Simulation summary

Formula  Case  Theory  Remark  ¹⁷O C_Q [MHz]  ηQ
a-InGaZnO4 at a low density of 5.53 g/cm³  O atom (bonded to 2 Ga and 1 Zn; 2.89 Å from the defect) at an O vacancy holding one H (charge +1; as H on metal; the missing O was bonded to 1 Ga and 2 Zn; nearest metals Ga at 1.7 Å, Zn at 1.8 Å, Zn at 2.4 Å, Zn at 3.3 Å and Zn at 3.4 Å)  r2SCAN  such values missed their lab check; a learned potential made the glass  5.35  0.76